## orthorhombic Sn₃Pd₄Ba₂ (space group Cmce)
DFT-r2SCAN results
number of 5p electrons per tin atom in filled states: 2.9
mean energy of the filled tin 5p states measured from the Fermi level: -2.63 eV

## trigonal InTlGeCl₆ (space group P312)
r2SCAN+rVV10 shifted to the HSE06 gap results
photon energy hν at the 1 per micron onset of direct absorption: 3.95 eV
calculated absorption onset energy minus bandgap: 0.38 eV
photon energy hν at the 10 per micron onset of direct absorption: 4.68 eV
direct absorption coefficient at 589 nm: 0.00 per μm
maximum theoretical PV efficiency for a 0.5-micrometer-thick absorber (direct absorption only): 0.0 %

## rhombohedral Al₆GaPdBa₂ (space group R3̄m)
DFT-r2SCAN results
free-carrier plasma energy without interband screening: 3.66 eV
lowest of the three principal unscreened plasma energies: 3.29 eV
energy of the lowest plasmon mode: 11.71 eV
percentage of solar radiation absorbed by an opaque slab: 42 %
light transmittance τv of a 10 nm layer: 15 %
width of the hyperbolic region: 0.00 eV

## monoclinic MnFe₂P₃O₁₂ (space group Pm)
r2SCAN+U results
energy above the hull (EAH): 8 meV/atom
density: 3.64 g/cm3

## rhombohedral MnMgNa₂Cl₆ (space group R3)
r2SCAN+U results
abs(CQ) for Mn: 0.828 MHz
highest ν_NQR(Mn): 0.248 MHz

## hexagonal Ga₂FeZr₆ (space group P6̄2m)
DFT-r2SCAN results
atomic volume: 19.9 Å³ per atom

## cubic Pa₂La₂O₇ (space group Fd3̄m)
r2SCAN + spin-orbit coupling results
spin splitting ΔEVB: 0.00 meV
valence-band spin-splitting constant: 0.00 eV Å
spin-orbit-induced spin splitting in the conduction band: 0.00 meV
k-linear conduction-band spin-splitting coefficient: 0.00 eV Å

## orthorhombic TiInMgS₄ (space group Imma)
DFT-HSE06 results
max abs(m) in Ti atomic spheres: 0.81 μB